1. VWS4 (P-6m2): PBE+D3(BJ) net magnetization 0.12 μ_B/atom
2. Ba2Ca3Co9 (R3m): GGA-PBE net magnetization 0.86 μ_B/atom
3. grattarolaite (Fe3PO7) (R3m): GGA-PBE (remark: not the ground state) net magnetization 1.36 μ_B/atom
4. GdCo2Si2 (I4/mmm), +1.2% uniaxial strain along [001]: GGA-PBE net magnetization 1.42 μ_B/atom
5. La2MnAlS6 (P4/mmm): GGA-PBEsol (remark: doubtful) net magnetization 0.37 μ_B/atom
6. BaCoCu9Si4 (C2/m): GGA-PBE net magnetization 0.00 μ_B/atom
7. B2 MnNi: r2SCAN meta-GGA (remark: not the ground state) net magnetization 0.02 μ_B/atom
8. RuNbO4 (Cmmm), at 15 GPa: BLYP net magnetization 0.00 μ_B/atom
9. potassium manganese fluoride (P4/mmm), on the lattice of KFeF3: rSCAN net magnetization 0.00 μ_B/atom
10. SmPd2Ga2 (I4/mmm), -1% biaxial strain in the (110) plane: DFT-LDA net magnetization 1.19 μ_B/atom
11. MnPdTe2 (P-3m1), -1.5% uniaxial strain along [0001]: GGA-PBE net magnetization 0.87 μ_B/atom
12. B2 CoFe (Pm-3m): GGA-PBEsol net magnetization 2.26 μ_B/atom; vs experimental value: saturation moment per atom = 2.35 μB (CuZn type, 0 K, ordered state)
13. HfMnPb2Si2 (C2/m), on the lattice of NbMnPb2Si2: SCAN net magnetization 0.59 μ_B/atom
14. HfTiV2Se8 (Cmm2): r2SCAN meta-GGA net magnetization 0.19 μ_B/atom
15. MnFePt6 (P4/mmm): r2SCAN meta-GGA net magnetization 1.25 μ_B/atom
16. WV2ReS8 (P-6m2): PBE+D3(BJ) (remark: doubtful) net magnetization 0.12 μ_B/atom